DFT results

r2SCAN+rVV10 predicts that D019 Ti3In (remark: doubtful: it includes the strain energy of another functional's geometry) has an energy relative to the Pm-3m phase of -15.67 meV atom⁻¹.
MACE-MPA-0 (machine-learned potential) gives intermetallic Pd3Au (space group No. 25) an energy relative to the Pm-3m phase of 36.99 meV atom⁻¹.